r²SCAN+rVV10 gives a surface Zr atom (bonded to 6 O, and to O of the adsorbate; 1.6 Å below the adsorbate-free surface's top heavy atom; one of 2 alike) beside intact adsorbed hexafluoroacetylacetone (enol) on OH-terminated m-ZrO2(-111) (4.5 bridging OH nm⁻²) (adsorbed at an areal density of 0.75/nm²) (remark: at best metastable, as a reacted form is lower; a bond of the surface opens) a distance from Zr to its nearest bonded O neighbour of 2.01 angstrom, a longest Zr–O bond of 2.31 angstrom and a Zr–O bond length to the adsorbate of 2.64 angstrom.